amorphous Ta0.35Te0.65O2.175 by r2SCAN+rVV10 (remark: a learned potential made the glass) -> density 6.178 g/cm3, E-modulus 59.0 GPa, avg. CN of cations 4.68, mean nearest-neighbour bond distance 1.965 angstrom, energy of formation -1.83 eV per atom
Sn-doped In2O3 glass (19 cation % Sn) by r2SCAN with HSE06's shift (remark: a learned potential made the glass) -> refractive index n at λ = 633 nm 2.134